Calculations on the reaction O-H* + Ru(tmm)(CO)3 → O-Ru(CO)3(tmm·H)* (Ru(tmm)(CO)3 = tricarbonyl(trimethylenemethane)ruthenium) at a full inhibitor layer of (dimethylamino)trimethylsilane (bound by SiMe3(NMe2) + H* → SiC3H9* + C2H7N; 2.8 per nm²) on amorphous SiO2 surface with an OH density of 4.1 nm⁻² (cell footprint 1.45 nm², gas pressure set to 10 Pa) with transition-state theory on optB88-vdW//r²SCAN+rVV10 (remark: not checked against measurements; an unconfirmed saddle; one patch of a glass that a learned potential made; the slab has a lower form; with estimated vibrations) yield an Arrhenius activation energy for reaction from the adsorbed state (250 °C) of 2.82 eV, a decadic logarithm of the rate coefficient in s⁻¹ for reaction out of the adsorbed state at 250 °C of -15.2, a log10 of the reverse rate constant in s⁻¹ at 250 °C of 6.1 and a log10 of the forward rate per site in s⁻¹ at 250 °C, ignoring the reverse reaction of -22.7.